First-principles data

Formula & Space group & Case & Method & Remark & Result \\
\hline
Al1 Ga1 Te2 & P$\bar{6}$m2 & mobile holes (h⁺) & r2SCAN + spin-orbit coupling & The undoped crystal's own electrons and holes change the coefficient by 10 μV/K or more up to 10¹⁸ per cm³ at 900 K, and the second set's often at heavier doping and lower temperature too. Those values hang on the gap, and on giving electrons and holes the same relaxation time. r2SCAN usually makes a gap too narrow. HSE06 gives these bands a gap of 1.10 eV & (PF/τ)_max (900 K) 16 ×10¹⁰ W/(m K² s) \\
Ge1 N4 Si1 Zn2 & I$\bar{4}$ & Ge-site Al (AlGe), at the chemical potentials of the host's decomposition phases & r2SCAN with HSE06 band edges & - & midgap formation energy 0.89 eV \\
WCo3 & Pmmn & - & r2SCAN + spin-orbit coupling & - & magnetocrystalline anisotropy K 2.14 MJ/m³; E$_{MCA}$ 0.21 meV per magnetic atom \\
51R-carborundum & - & conduction electrons & r2SCAN + spin-orbit coupling & - & 300 K Seebeck coefficient when doped to 1e+18 carriers per cubic centimeter -522 uV/K; 300 K Seebeck coefficient when doped to 1e+19 carriers per cubic centimeter -326 uV/K; 300 K Seebeck coefficient when doped to 1e+20 carriers per cubic centimeter -148 uV/K; 300 K Seebeck coefficient when doped to 1e+21 carriers per cubic centimeter -39 uV/K \\
Lu$_{3}$Si$_{5}$ in contact with GaN (0001) & - & - & r2SCAN meta-GGA & - & γ$_{int}$ 0.32 J/m^2 \\
BaSi(PO4)2 & C2/m & Mn on Si's site, in the growth that favours it most & r2SCAN with HSE06 band edges & - & formation energy at the VBM for charge state 0 0.24 eV \\
CaLa2Ru & R3m & - & r2SCAN meta-GGA & - & total magnetic moment per atom 0.03 Bohr magnetons per atom \\
YMnFeO5 & Pbam & - & r2SCAN meta-GGA & - & Curie point temperature 144 K; mean-field ordering temperature 295 K; total magnon bandwidth W$_{mag}$ 69 meV \\
Au2 K2 S4 Sn1 & P$\bar{1}$ & - & r2SCAN + spin-orbit coupling & - & Seebeck coefficient at zero doping and T = 900 K -708 uV/K \\
Au1 Sn1 & Fddd & - & r2SCAN meta-GGA & - & principal component of the electric field gradient at the gold site 10.8 ×10²¹ V/m²; gold electric field gradient (EFG) asymmetry parameter 0.17; Au quadrupolar coupling constant C$_{Q}$ (absolute value) 143 MHz; Au NQR frequency ν$_{NQR}$ (highest line) 71.6 MHz \\
AgBiCr2O8 & I-4 & interstitial Cr & r2SCAN with HSE06 band edges & further charges may be stable; By its imaginary polar vibration the perfect crystal would distort at 0 K, and these numbers are for the undistorted form & (+1/0) charge transition level below the CBM 0.65 eV \\
a-Al$_{2}$O$_{3}$ gate dielectric on 1L-MoS$_{2}$ & - & - & r2SCAN meta-GGA & a learned potential made the glass; this method failed its lab check & mass density of the insulator 3.015 g/cm³; electronic dielectric constant of the gate insulator 2.713 \\
Ag3 Br2 F6 Tc1 & C2/m & - & r2SCAN meta-GGA & - & Curie point temperature 85 K; quadratic spin-wave dispersion coefficient 233 meV Å²; exchange stiffness constant 0.87 pJ/m \\
Bi1 Na1 S4 Sn2 & Fmm2 & - & r2SCAN meta-GGA & - & Bi quadrupolar coupling constant C$_{Q}$ (absolute value) 157 MHz; Bi NQR frequency ν$_{NQR}$ (highest line) 24.8 MHz; principal component of the electric field gradient at the tin site 2.96 ×10²¹ V/m²; tin electric field gradient (EFG) asymmetry parameter 0.69 \\
Sr7Hf(BO3)6 & R-3 & Sr on Hf's site & r2SCAN with HSE06 band edges & further charges may be stable & (-1/-2) charge transition level above the VBM 2.08 eV; (-1/-2) charge transition level below the CBM 4.04 eV \\
La2TiO5 & Pnma & Nb on Ti's site & DD-RSH-CAM & - & (0/-1) charge transition level below the CBM 1.36 eV \\
Ca3Si2O7 & Ima2 & holes & HSE06 + spin-orbit coupling & The holes are so heavy that they may hop rather than move in bands, which the calculation assumes & (PF/τ)_max (300 K) 5.5 ×10¹⁰ W/(m K² s) \\
Co2 Mn1 Sc3 & P4/mmm & - & r2SCAN meta-GGA & - & Co quadrupolar coupling constant C$_{Q}$ (absolute value) 7.41 MHz; Co NQR frequency ν$_{NQR}$ (highest line) 1.59 MHz \\
Cu2 Ge4 O13 Sc2 & P2$_{1}$/m & - & r2SCAN+U & - & Néel temperature 3.3 K \\
ferric phosphite & P6$_{3}$/m & absolute temperature 300 K & r2SCAN+U & - & phononic part of the thermal conductivity 4.0 W/m-K; k$_{L}$ (no isotope scattering) 4.0 W/m-K; polycrystalline lattice thermal conductivity (100 nm grain size) 2.7 W/m-K; lattice component of thermal diffusivity 2.0 mm²/s; heat-capacity-weighted relative anharmonic linewidth (% of phonon frequency) 2.2 \\
In1 Nd1 Pt4 & F$\bar{4}$3m & - & r2SCAN meta-GGA & - & principal component of the electric field gradient at the platinum site -30.3 ×10²¹ V/m²; platinum electric field gradient (EFG) asymmetry parameter 0.00 \\
F6 Mn1 Tl1 & P$\bar{1}$ & - & r2SCAN + spin-orbit coupling & - & Mn orbital moment for magnetization along [0.23 1 0.35] -0.007 μB \\
Ge2 Pt1 Sr1 & R$\bar{3}$m & - & r2SCAN meta-GGA & - & principal component of the electric field gradient at the platinum site 16.8 ×10²¹ V/m²; platinum electric field gradient (EFG) asymmetry parameter 0.00 \\
Al3 Co8 Ge1 Mn4 & R$\bar{3}$m & - & r2SCAN + spin-orbit coupling & - & magnetocrystalline anisotropy K -0.056 MJ/m³; E$_{MCA}$ -0.0053 meV per magnetic atom \\
Al2 Co1 Ni1 Pt2 Ti2 & P$\bar{4}$m2 & - & r2SCAN + spin-orbit coupling & - & orbital moment of Co for a-axis magnetisation 0.039 μB; orbital magnetic moment of titanium with spins along the b axis -0.007 μB; orbital magnetic moment of cobalt with spins along the b axis 0.036 μB \\
Co2 Ta1 Zr1 & Amm2 & - & r2SCAN + spin-orbit coupling & - & magnetocrystalline anisotropy K 0.91 MJ/m³; E$_{MCA}$ 0.17 meV per magnetic atom \\
Ti3Mn2 & P4/mmm & - & r2SCAN + spin-orbit coupling & - & magnetocrystalline anisotropy K -0.041 MJ/m³; E$_{MCA}$ -0.0092 meV per magnetic atom \\
Ge1 Ir3 Mg2 & R$\bar{3}$m & - & r2SCAN meta-GGA & - & shear elastic modulus 69.5 GPa; elastic modulus 185 GPa; Poisson's ratio 0.33; bulk modulus 184 GPa; Ranganathan–Ostoja-Starzewski anisotropy index 0.80; Pugh's ductility index (B/G) 2.65 \\
Cu1 Ni9 Zr2 & P4/mmm & - & r2SCAN + spin-orbit coupling & - & magnetocrystalline anisotropy K 0.16 MJ/m³; E$_{MCA}$ 0.15 meV per magnetic atom \\
Mn1 O6 Ru1 Zn1 & P4$_{2}$nm & - & r2SCAN + spin-orbit coupling & - & magnetocrystalline anisotropy K 0.93 MJ/m³; E$_{MCA}$ 0.27 meV per magnetic atom \\
S5 Sr2 Zn1 Zr1 & Cmc2$_{1}$ & mobile holes (h⁺) & r2SCAN + spin-orbit coupling & The undoped crystal's own electrons and holes change the coefficient by 10 μV/K or more up to 10¹⁸ per cm³ at 900 K, and the second set's often at heavier doping and lower temperature too. Those values hang on the gap, and on giving electrons and holes the same relaxation time. r2SCAN usually makes a gap too narrow. HSE06 gives these bands a gap of 1.73 eV & 300 K Seebeck coefficient when doped to 1e+21 carriers per cubic centimeter 51 uV/K \\
Fe1 Hf2 Rh1 & P4/mmm & - & r2SCAN + spin-orbit coupling & - & Hf orbital magnetic moment (spin quantization axis along c) -0.019 μB; orbital moment of Hf for a-axis magnetisation -0.019 μB; orbital moment of Fe for a-axis magnetisation 0.026 μB \\